Task: estimate the PBEsol result for a 2D form of Hf1 Se1 Te1 (remark: doubtful).
Answer: ionization potential 5.4 eV

Task: estimate the LDA result for NaBrF (space group I4/mmm) (at 3 GPa).
Answer: lattice constant a 3.319 Å, lattice constant c 18.06 Å, density 4.070 g/cm³, mean distance to the nearest neighbour 2.232 Å, shortest distance from Br to its first shell of neighbours 2.329 Å and longest distance from Br to its first shell of neighbours 2.377 Å